Calculated properties

Crystal	Space group	Case	Theory	Remark	Result
lutetium scandium oxide (LuScO3)	P63cm, no. 185	-	hybrid DFT (HSE06)	-	calculated least direct gap 4.71 eV
TiTa2Nb2	C2/m, no. 12	wavelength: 633, thickness: 10	DFT (PBEsol)	-	mean absorption of a small sphere in water from 400 to 700 nm 14.8 μm² per μm³; mean absorption of a small sphere in water from 700 to 1350 nm 3.6 μm² per μm³; mean ε2 of the transitions between bands from 800 to 2500 nm 45.9
Ca6HfO8	Fm-3m, no. 225	-	an optimally tuned hybrid with spin-orbit coupling	-	calculated band gap 7.02 eV
ScHf2N3	C2/m, no. 12	-	r2SCAN+rVV10	-	formation energy -2.13 eV per atom
Lu2UO6	P2/c, no. 13	temperature: 900, bands: hse06, carriers: electrons, doping: 19	perturbation theory (r2SCAN)	-	electronic permittivity, as AMSET was given it 5.8
CuV2O6	P-1	-	hybrid DFT (HSE06)	without scattering by spins	lattice thermal conductivity along a at 300 K by the Boltzmann equation in HSE06 6.12 W/(m K); lattice thermal conductivity along b at 300 K by the Boltzmann equation in HSE06 4.29 W/(m K); lattice thermal conductivity along c at 300 K by the Boltzmann equation in HSE06 3.87 W/(m K); mean lattice thermal conductivity with one isotope of each element at 300 K by the Boltzmann equation in HSE06 4.49 W/(m K); lattice thermal conductivity in its best direction at 300 K by the Boltzmann equation in HSE06 6.53 W/(m K)
Ba3Ge2B6O16	P-1, no. 2	-	BSE on r2SCAN	-	linear dichroism of the O K edge 4.58 Mb; depth of the O K edge's first peak under the conduction band by the Bethe-Salpeter equation 2.6 eV
Rb2CdSnO4	I-4	-	DFT (r2SCAN)	-	formation energy -1.58 eV per atom
Hf2(CN2)N2	P-3m1, no. 164	-	r2SCAN+rVV10	-	formation energy -1.36 eV per atom
Mg4ZnIn3(001) surface	P4/mmm, no. 123	-	r2SCAN+rVV10	-	surface energy 0.85 J/m²
Ni4Si	Cmmm, no. 65	-	DFT (r2SCAN)	-	bulk modulus 230 GPa
Na3Sn4S8	P2/m	-	r2SCAN+rVV10	-	Young's modulus 55 GPa
Na2Mg5Ga3	I4/mmm, no. 139	-	Meep, on r2SCAN	-	wire-grid extinction ratio at 365 nm 25.0 dB; wire-grid transmittance at 365 nm 78 %
Cu2Al2TeSe3	C2, no. 5	-	hybrid DFT (HSE06)	-	calculated band gap 2.11 eV
Hf2Zr2C3(201) surface	C2/m, no. 12	-	DFT (r2SCAN)	-	surface energy 2.35 J/m²
barium hexagallate (BaGa12O19)	-	(10-12) surface	r2SCAN+rVV10	-	ionization potential 5.20 eV
YTiSbO6	P312, no. 149	-	r2SCANh	-	calculated band gap 4.38 eV
AuSi(021) surface	Cmcm, no. 63	-	DFT (r2SCAN)	-	work function 4.68 eV
Hf3SnO8	P2	-	BSE on r2SCAN	-	linear dichroism of the O K edge 2.04 Mb; depth of the O K edge's first peak under the conduction band by the Bethe-Salpeter equation 0.0 eV
Nb4Pd5(310) surface	I4/mmm, no. 139	-	DFT (r2SCAN)	-	work function 4.06 eV
NaZn3V4O12	R-3	-	r2SCAN+U	-	bulk modulus 215 GPa
Mg2CdTe3	Imm2	temperature: 300, mass of: Mg, mass: 112.4	Boltzmann equation in r2SCAN+rVV10, with Mg's mass set to 112.4	-	share of the lattice thermal conductivity that is tunnelling between modes at 300 K by the Boltzmann equation in r2SCAN, with one element's mass changed 1.61 %; share of the heat-carrying phonons' scattering that is by four-phonon collisions at 300 K by the Boltzmann equation in r2SCAN, with one element's mass changed 24.0 %; free path beyond which half of the heat is carried at 300 K by the Boltzmann equation in r2SCAN, with one element's mass changed 146.9 nm; lattice thermal conductivity along a at 300 K by the Boltzmann equation in r2SCAN, with one element's mass changed 6.62 W/(m K); lattice thermal conductivity along b at 300 K by the Boltzmann equation in r2SCAN, with one element's mass changed 6.15 W/(m K); lattice thermal conductivity along c at 300 K by the Boltzmann equation in r2SCAN, with one element's mass changed 6.07 W/(m K)
Fe9O10	P-1, no. 2	-	Meep, on r2SCAN+U with the gap of HSE06	-	wire-grid extinction ratio at 248 nm 14.7 dB; wire-grid transmittance at 248 nm 60 %
Y2ZrO5	P21/c, no. 14	-	DFT (r2SCAN)	-	volume 13.4 Å³ per atom